With PET-OMat-S (machine-learned potential), we obtain for Ga3AlN2Sb2 (Pm) a lowest ω$_{opt}$(Γ) (< 0 if imaginary) of 61.53 1/cm. With PET-MAD-S 1.6 (machine-learned potential), we obtain for Pb2Sn3HgTe6 (C2/m) a lowest ω$_{opt}$(Γ) (< 0 if imaginary) of 22.69 1/cm. Calculations on Ag$_6$Cu (R-3) with HSE06 hybrid DFT yield a lowest ω$_{opt}$(Γ) (< 0 if imaginary) of 83.46 1/cm. With MACE-MPA-0 (machine-learned potential), we obtain for KTiF$_2$Cl$_2$ (P4/mmm) a lowest ω$_{opt}$(Γ) (< 0 if imaginary) of 57.14 1/cm. With r2SCAN meta-GGA, we obtain for SrGe$_2$Te$_3$ (Immm) a lowest ω$_{opt}$(Γ) (< 0 if imaginary) of -116.4 1/cm. With MACE-MPA-0 (machine-learned potential), we obtain for CrFeIr2 (Pmmm) a lowest ω$_{opt}$(Γ) (< 0 if imaginary) of 98.54 1/cm. With r2SCAN+D3(BJ), we obtain for C4H10F4GeS2 (P21/c) (at 3 GPa) a lowest ω$_{opt}$(Γ) (< 0 if imaginary) of 17.43 1/cm. With PET-MAD-S 1.6 (machine-learned potential), we obtain for MoV$_3$S$_6$Se$_2$ (C2/m) a lowest ω$_{opt}$(Γ) (< 0 if imaginary) of 81.22 1/cm.